DFT results

Calculations on a N atom occupying a C lattice site (N_C) (next to 3 Nb and 1 Si) in rhombohedral C2NbSi [R3m] (1 in 14) with optB88-vdW (remark: doubtful: it includes the strain energy of another functional's geometry) yield a ΔE_sub of -2.27 eV.